First-principles data

## Si(100)-(2×1), with one H on each dimer atom, reaction Si-H* + RuCpEt(CO)2 → Si-Et* + RuH(C5H5)(CO)2 (RuCpEt(CO)2 = dicarbonyl(cyclopentadienyl)(ethyl)ruthenium), 1.18 nm² cell
rev-vdW-DF2//r2SCAN+rVV10 results
remark: r2SCAN+rVV10 missed its lab check on barriers; a lower path may exist
Ea from the adsorbed state: 1.97 eV
ΔE‡ relative to the separated reactants: 1.48 eV

## diffusion of the interstitial H in bulk L12 Al3Sc
DFT (PBEsol) results
remark: not checked against measurements
Em: 0.20 eV

## carbon interstitial at the Σ75 asymmetric grain boundary (3 -4 0)/(2 -11 10) in face-centered cubic rhodium, misorientation angle 52.2°, site ranked 128 of 141 from the most stable by a learned potential, 0.92 solute atoms per nm²
DFT (r2SCAN) results
minimum C-Rh distance: 1.85 Å
net Bader charge of the C solute atom: -0.42 e
volume of the C solute's Voronoi cell: 9.7 Å³

## Y-doped m-HfO2 (P21/c), 18.8 cat% Y, with 4.69% compensating O vacancies, stress-free, one quasi-random Hf26Y6O61 cell
r2SCAN+rVV10 results
remark: not checked against measurements
bulk modulus K (VRH): 185 GPa
modulus of rigidity (Hill average): 89 GPa

## Mo(110) with adsorbed AlBr
detailed balance with unit sticking on r2SCAN+rVV10//rev-vdW-DF2 results
remark: the same calculation in rev-vdW-DF2 missed its lab check on binding energies; some starts fell apart, so it may be short-lived
log₁₀ of the desorption rate coefficient in s⁻¹ at 200 °C: -17.7
log₁₀ of the desorption rate coefficient in s⁻¹ at 300 °C: -11.9
log₁₀ of the desorption rate coefficient in s⁻¹ at 400 °C: -7.8

## polar orthorhombic (Pca21) HfO2 with Zr on 75% of the cation sites, stress-free, one quasi-random Zr24Hf8O64 cell, single domain, axis 1 the long one and 3 along the polarization as counted from fluorite
DFT (LDA) results
remark: not checked against measurements
d33: -3.2 pm/V
d31: -0.9 pm/V
d32: -2.6 pm/V
d15: -1.9 pm/V
d24: 8.5 pm/V
substrate-clamped piezoelectric response d33,f along c: -4.45 pm/V

## AlIr (space group Pm-3m), unsupported (111) film with a thickness of 0.78 nm, made, 9 atomic layers, both faces Al-terminated, 300 K, current along [1-21]
RPBE on rescaled r2SCAN geometries results
remark: not checked against measurements
Sharvin conductance per unit width with EF shifted by -0.2 eV: 6.66 G₀/nm
Sharvin conductance per unit width with EF shifted by -0.1 eV: 6.32 G₀/nm
Sharvin conductance per unit width with EF shifted by +0.1 eV: 5.72 G₀/nm
Sharvin conductance per unit width with EF shifted by +0.2 eV: 5.86 G₀/nm

## amorphous SiCN:H with a hydrogen content of 39 at.% (simulation cell Si36N22C28H54), reaction Si-C + HBr → Si-Br + H-C of one molecule with one Si-C bond, at one 1.87 Å bond picked as typical, with the attacked Si bonded to 1 N and 3 C, and the leaving C to 2 H and 2 Si at angles of 105°, 113° and 117° to the bond
r2SCAN on r2SCAN+rVV10 geometries results
remark: not checked against measurements; the glass is a bond-switching model
insertion energy of the intact molecule from the gas phase to a site beside the bond in the empty glass: -0.18 eV